First-principles data

layered hexagonal (held flat) AlN with Mg on 12.5% of the cation sites and Zr on 12.5% of the cation sites, with the dopants confined to every second basal plane, unstrained Al36Mg6Zr6N48 supercell / HSE06 on r2SCAN+rVV10 geometries (remark: this method missed its lab check) / theoretical electronic band gap (counting any defect levels) 2.4 eV
atomic Br adsorbed on Al-terminated D023-ZrAl3(110) / r2SCAN+rVV10//rev-vdW-DF2 (remark: the same calculation in rev-vdW-DF2 missed its lab check) / adsorption energy (negative values indicate binding) -3.71 eV / formation energy referenced to gas-phase HBr and H2 -2.02 eV
carbon (C) (Fd-3m), complex of substitutional tin and substitutional nitrogen, spin-1/2 center with charge 0, near-Cs symmetry / DD-PBE0 on HSE06 geometries / net unpaired spin on all carbon atoms combined 0.80 electrons / net unpaired spin on all nitrogen atoms combined 0.19 electrons / net unpaired spin on all tin atoms combined 0.01 electrons
amorphous In-Ga-Zn oxide (In:Ga:Zn = 2:1:3), O atom (neighbours Zn at 1.96 Å (which has 4 O), In at 2.09 Å (5 O), In at 2.13 Å (6 O), In at 2.40 Å (6 O)), defect-free, quenched sample 6, 1 eV broadening, energy scale calibrated to ZnO's measured peak / LAK with a full core hole on r2SCAN geometries (remark: not checked against measurements; a learned potential made the glass) / X-ray absorption cross-section σ at O K-edge peak 1 of 2 0.75 Mb / O K-edge XANES peak height (absolute cross section, 2nd of 2 peaks) 0.96 Mb
diamond cubic Si (Fd-3m), Bi on Si's site next to Te on Si's site, net spin 1 μB at charge +2 and 0 μB at charge +1 / r2SCAN (remark: one charge is never the lowest (negative U); it has rearranged away from the named sites; the pair isn't bound at some charges; one charge would lose its carrier to a band; from an extrapolated curve; such values missed their lab check) / structural relaxation energy of the q = +2 state from the atomic positions of the q = +1 state 0.34 eV / Huang–Rhys factor in charge state +2, starting from the geometry of charge state +1 54
La2Si2O7 in the amorphous state, reaction La-O + HBr → La-Br + H-O of one molecule with one La-O bond, single 2.4 Å bond chosen for a low TS, attacked La in LaO_9 coordination, leaving O in OSi_1La_2 coordination with angles of 103° and 134° to the bond, in the product / r2SCAN+rVV10 (remark: a learned potential made the glass; other bonds change too; the molecule falls apart with no barrier; the attacked bond doesn't fully break) / partial charge of the attacked lanthanum from Bader analysis 2.23 e / net atomic charge of the leaving O from Bader analysis -1.47 e / Bader effective charge of the Br atom originating from the molecule -0.69 e / q_Bader(transferred H) 0.61 e
monoclinic HfO2(010) between TiN(001) electrodes, Hf atom (bonded to 1 H at 1.97 Å and 6 O at 2.10 to 2.20 Å; bonded to the added H; 5.3 Å into the monoclinic HfO2(010) from the electrode's outer plane) at interstitial H (4.2 Å into the monoclinic HfO2(010) from the electrode's outer plane) in a stack / r2SCAN (remark: one small model of the interface; the stack has a lower, rebuilt form; includes a wider rearrangement of the stack; atoms move off their sites) / ground-state Bader charge of Hf 2.66 e
amorphous ternary oxide containing indium and gallium in a mole ratio of 1 to 5, O atom (bonded to 3 Ga at 1.87 to 1.88 Å), pristine structure from quench run 4 / r2SCAN with semicore states (remark: such values missed their lab check; a learned potential made the glass) / ¹⁷O C_Q 6.57 MHz
amorphous In-Ga-Zn oxide (In:Ga:Zn = 3:2:1), In atom (neighbours O at 2.08, 2.14, 2.22 and 2.33 Å; H at 1.76 Å; nearest metal Ga at 2.88 Å; 1.76 Å from the defect) at interstitial H (charge -1; as H on metal; nearest metals In at 1.8 Å, In at 2.2 Å, Ga at 3.0 Å, Zn at 3.6 Å and In at 3.7 Å) / r2SCAN ΔSCF (remark: not checked against measurements; a learned potential made the glass; usually not the lowest form at this charge; includes a lasting rearrangement of the glass; without the cell's charged background, about 0.2 eV higher per unit of positive charge) / In 3d XPS binding energy shift vs. the mean over In atoms in the defect-free film 0.37 eV
•N≡Ga3 dangling bond with an added F, near the interface of Si3N4 on polar-face GaN, 1.1 Å inside GaN from interface 2, Si3N4/GaN on the (000-1) N face / HSE06 (remark: one site in one model; the site was built around H, so may be tight; a lower structure may be missing; the passivant doesn't stay bonded at the defect; the defect moves or rebonds away from this site; its depth differs with its charge; not checked against measurements) / energy to release F into an interstitial site 4.9 Å into GaN, Fermi level mid-gap in GaN 2.81 eV / binding energy (positive if bound) relative to interstitial F 4.9 Å into the GaN, Fermi level at the CBM of GaN 2.70 eV
IrCp(CO)2 adsorbed on Ir(100) / r2SCAN+rVV10//rev-vdW-DF2 (remark: the same calculation in rev-vdW-DF2 missed its lab check; an adsorbate's ring lies on the surface, and has nearly left its metal) / adsorption energy (negative values indicate binding) -5.28 eV / formation energy ΔE_f with respect to solid iridium and gaseous CH4, H2O and H2 6.34 eV
exchange reaction PtH(CH3)(CO)2(g) + AlH3(g) → PtH2(CO)2(g) + AlH2(CH3)(g) / r2SCAN-D4//ωB97X-D3(BJ) (remark: not checked against measurements) / ΔH_rxn at 298 K -53.7 kJ mol⁻¹